DFT results

crystal & symmetry & system & functional & remark & result \\
\hline
In$_2$Cd & Fm-3m & - & r²SCAN & doubtful & Fermi velocity averaged over the Fermi surface 13.59 10⁵ m/s \\
CsCl-type MgRh & Pm-3m & - & SCAN & doubtful & Fermi velocity averaged over the Fermi surface 7.570 10⁵ m/s \\
SnAuAg$_2$ & P3m1 & under biaxial strain of +1.5% in the (0001) plane, other dimensions fixed & vdW-DF-cx & - & Fermi velocity averaged over the Fermi surface 11.18 10⁵ m/s; energy relative to the unstrained structure 5.569 meV/atom; half-trace of the in-plane stress tensor (compression negative) 2.742 GPa \\
AlCo & R-3m & -0.5% (0001) biaxial strain & GGA-PBE & - & Fermi velocity averaged over the Fermi surface 2.623 10⁵ m/s; spin polarization near the Fermi level -43.44 %; maximum site-projected spin moment 1.403 Bohr magnetons; energy relative to the unstrained structure 0.629 meV/atom; half-trace of the in-plane stress tensor (compression negative) -1.456 GPa \\
SnCuO$_2$ & P4mm & - & LDA & - & Fermi velocity averaged over the Fermi surface 3.666 10⁵ m/s \\
Pb3Si & P3m1 & - & rVV10 & doubtful & Fermi velocity averaged over the Fermi surface 5.271 10⁵ m/s \\
MnNi & R-3m & on the lattice of RuNi & GGA-PBEsol & - & Fermi velocity averaged over the Fermi surface 2.362 10⁵ m/s \\
NbP & P6$_3$/mmc & NiAs-type input structure & r²SCAN & doubtful & Fermi velocity averaged over the Fermi surface 3.268 10⁵ m/s \\
Ru$_2$NbTi & Fm-3m & at 10 GPa & r²SCAN & - & Fermi velocity averaged over the Fermi surface 3.761 10⁵ m/s \\
L12 Sn$_3$La & Pm-3m & - & r²SCAN & - & Fermi velocity averaged over the Fermi surface 6.558 10⁵ m/s \\
ZrN & P63/mmc & +1.6% biaxial strain in the (0001) plane & WC & doubtful & Fermi velocity averaged over the Fermi surface 4.637 10⁵ m/s \\
CsCl-type ZrCu & - & - & GGA-PBE & - & Fermi velocity averaged over the Fermi surface 2.965 10⁵ m/s \\
NiAgPCl & R3m & cell parameters taken from AgNiPBr & r²SCAN & - & Fermi velocity averaged over the Fermi surface 2.208 10⁵ m/s \\
NbAl & Cmmm & - & revTPSS & doubtful & Fermi velocity averaged over the Fermi surface 5.465 10⁵ m/s \\
In$_2$NSb & P3m1 & cell parameters taken from In$_2$NAs & LDA & doubtful & Fermi velocity averaged over the Fermi surface 4.219 10⁵ m/s \\
Cu$_3$Ge & P-6m2 & - & GGA-PBEsol & doubtful & Fermi velocity averaged over the Fermi surface 8.509 10⁵ m/s \\